Simulation summary

4H-SiC (P63mc, #186), Fe_i, 4H polytype, charge -1, spin 1/2, about C1 symmetry, nucleus: C with 4 Si at 1.78 to 1.94 Å and 1 Fe at 2.02 Å, 2.02 Å from the atom with the most spin | PBEsol on HSE06 geometries | ¹³C Fermi contact term a -3.77 MHz | dipolar ¹³C hyperfine coupling constant T (A∥ = a_iso + 2T) 3.31 MHz | atomic spin population (Voronoi partitioning) 0.019 electrons